Computed values

Calculations on Li5TlZn in #160 with DFT-r2SCAN yield a degree of current spin polarization (negative when minority-spin dominated) of 0.00 %, a minimum plasma frequency over all directions of 5.92 eV, an ωp (maximum over directions) of 6.24 eV, a ρλ of 11.4 10⁻¹⁶ Ω m², a ρλ along the best axis of 11.3 10⁻¹⁶ Ω m² and a resistivity scaling figure of merit ρ0 × λ (worst axis) of 11.5 10⁻¹⁶ Ω m².
Calculations on YZrSn in I4/mmm with DFT-r2SCAN yield a degree of current spin polarization (negative when minority-spin dominated) of 40 %, a minimum plasma frequency over all directions of 2.37 eV, an ωp (maximum over directions) of 3.01 eV, a ρλ of 25.4 10⁻¹⁶ Ω m², a ρλ along the best axis of 21.8 10⁻¹⁶ Ω m² and a resistivity scaling figure of merit ρ0 × λ (worst axis) of 38.4 10⁻¹⁶ Ω m².
Calculations on InTa2Se4 in Imm2 with r2SCAN+rVV10 yield a degree of current spin polarization (negative when minority-spin dominated) of 0.00 %, a Fermi velocity (RMS average) of 3.42 10⁵ m/s, a minimum plasma frequency over all directions of 0.46 eV, a ρλ of 37.2 10⁻¹⁶ Ω m², a ρλ along the best axis of 22.0 10⁻¹⁶ Ω m² and a resistivity scaling figure of merit ρ0 × λ (worst axis) of 699.4 10⁻¹⁶ Ω m².
With DFT-r2SCAN, we obtain for anti-NiAs-type NNb a degree of current spin polarization (negative when minority-spin dominated) of 0.00 %, a minimum plasma frequency over all directions of 2.92 eV, an ωp (maximum over directions) of 3.42 eV, a ρλ of 25.1 10⁻¹⁶ Ω m², a ρλ along the best axis of 20.0 10⁻¹⁶ Ω m² and a resistivity scaling figure of merit ρ0 × λ (worst axis) of 28.7 10⁻¹⁶ Ω m².
With r2SCAN+rVV10, we obtain for GeHgS in #59 a degree of current spin polarization (negative when minority-spin dominated) of 0.00 %, a Fermi velocity (RMS average) of 4.75 10⁵ m/s, a minimum plasma frequency over all directions of 0.98 eV, a ρλ of 186.6 10⁻¹⁶ Ω m², a ρλ along the best axis of 146.0 10⁻¹⁶ Ω m² and a resistivity scaling figure of merit ρ0 × λ (worst axis) of 230.2 10⁻¹⁶ Ω m².
Calculations on 1T-LiSe2Ti with r2SCAN+rVV10 yield a degree of current spin polarization (negative when minority-spin dominated) of 92 %, a Fermi velocity (RMS average) of 2.75 10⁵ m/s, a minimum plasma frequency over all directions of 0.79 eV, a ρλ of 53.3 10⁻¹⁶ Ω m², a ρλ along the best axis of 38.6 10⁻¹⁶ Ω m² and a resistivity scaling figure of merit ρ0 × λ (worst axis) of 221.7 10⁻¹⁶ Ω m².
With DFT-r2SCAN, we obtain for Ge2W in #139 a degree of current spin polarization (negative when minority-spin dominated) of 0.00 %, a minimum plasma frequency over all directions of 2.64 eV, an ωp (maximum over directions) of 3.39 eV, a ρλ of 35.9 10⁻¹⁶ Ω m², a ρλ along the best axis of 28.4 10⁻¹⁶ Ω m² and a resistivity scaling figure of merit ρ0 × λ (worst axis) of 41.3 10⁻¹⁶ Ω m².
Calculations on Ir3Os in #221 with DFT-r2SCAN yield a degree of current spin polarization (negative when minority-spin dominated) of 0.00 %, a minimum plasma frequency over all directions of 9.44 eV, an ωp (maximum over directions) of 9.44 eV, a ρλ of 4.4 10⁻¹⁶ Ω m², a ρλ along the best axis of 4.4 10⁻¹⁶ Ω m² and a resistivity scaling figure of merit ρ0 × λ (worst axis) of 4.4 10⁻¹⁶ Ω m².
With DFT-r2SCAN, we obtain for Y4CN in C2/m a degree of current spin polarization (negative when minority-spin dominated) of 0.00 %, a minimum plasma frequency over all directions of 1.52 eV, an ωp (maximum over directions) of 3.22 eV, a ρλ of 23.1 10⁻¹⁶ Ω m², a ρλ along the best axis of 17.2 10⁻¹⁶ Ω m² and a resistivity scaling figure of merit ρ0 × λ (worst axis) of 72.9 10⁻¹⁶ Ω m².
With r2SCAN+rVV10, we obtain for C2Sc3 in #166 a degree of current spin polarization (negative when minority-spin dominated) of 0.00 %, a Fermi velocity (RMS average) of 3.16 10⁵ m/s, a minimum plasma frequency over all directions of 0.28 eV, a ρλ of 38.7 10⁻¹⁶ Ω m², a ρλ along the best axis of 26.0 10⁻¹⁶ Ω m² and an ωp (E ∥ a) of 2.48 eV.
Calculations on AuHfNi in #107 with DFT-r2SCAN yield a degree of current spin polarization (negative when minority-spin dominated) of 0.00 %, a minimum plasma frequency over all directions of 3.65 eV, an ωp (maximum over directions) of 4.73 eV, a ρλ of 15.5 10⁻¹⁶ Ω m², a ρλ along the best axis of 14.0 10⁻¹⁶ Ω m² and a resistivity scaling figure of merit ρ0 × λ (worst axis) of 19.6 10⁻¹⁶ Ω m².
Calculations on Au2Pt3 in #166 with DFT-r2SCAN yield a degree of current spin polarization (negative when minority-spin dominated) of 7 %, a minimum plasma frequency over all directions of 5.29 eV, an ωp (maximum over directions) of 6.59 eV, a ρλ of 7.9 10⁻¹⁶ Ω m², a ρλ along the best axis of 6.7 10⁻¹⁶ Ω m² and a resistivity scaling figure of merit ρ0 × λ (worst axis) of 12.6 10⁻¹⁶ Ω m².
With DFT-r2SCAN, we obtain for Ti2B3 in Cmcm a degree of current spin polarization (negative when minority-spin dominated) of 0.00 %, a minimum plasma frequency over all directions of 3.57 eV, an ωp (maximum over directions) of 4.62 eV, a ρλ of 14.7 10⁻¹⁶ Ω m², a ρλ along the best axis of 10.6 10⁻¹⁶ Ω m² and a resistivity scaling figure of merit ρ0 × λ (worst axis) of 19.3 10⁻¹⁶ Ω m².
With r2SCAN+rVV10, we obtain for BaBi3 in Pm-3m a degree of current spin polarization (negative when minority-spin dominated) of 0.00 %, a Fermi velocity (RMS average) of 9.93 10⁵ m/s, a minimum plasma frequency over all directions of 6.28 eV, a ρλ of 13.1 10⁻¹⁶ Ω m², a ρλ along the best axis of 13.1 10⁻¹⁶ Ω m² and a resistivity scaling figure of merit ρ0 × λ (worst axis) of 13.1 10⁻¹⁶ Ω m².
Calculations on RuTi3 in #225 with DFT-r2SCAN yield a degree of current spin polarization (negative when minority-spin dominated) of 15 %, a minimum plasma frequency over all directions of 5.07 eV, an ωp (maximum over directions) of 5.07 eV, a ρλ of 10.2 10⁻¹⁶ Ω m², a ρλ along the best axis of 10.2 10⁻¹⁶ Ω m² and a resistivity scaling figure of merit ρ0 × λ (worst axis) of 10.2 10⁻¹⁶ Ω m².
With DFT-r2SCAN, we obtain for BS4Sc5 in #87 a degree of current spin polarization (negative when minority-spin dominated) of 0.00 %, a minimum plasma frequency over all directions of 3.90 eV, an ωp (maximum over directions) of 4.49 eV, a ρλ of 18.0 10⁻¹⁶ Ω m², a ρλ along the best axis of 15.4 10⁻¹⁶ Ω m² and a resistivity scaling figure of merit ρ0 × λ (worst axis) of 19.6 10⁻¹⁶ Ω m².